Calculated properties

Si-I, complex of a Cu interstitial and B on a lattice site, charge 0, atom: Cu with 1 B at 2.10 Å and 9 Si at 2.47 to 2.90 Å, part of the defect | PBEsol ΔSCF on r2SCAN geometries (remark: such values missed their lab check, which had only other elements; one k-point can split like atoms by about 0.3 eV) | Cu 2p binding energy minus that of interstitial copper in charge state +1 -0.29 eV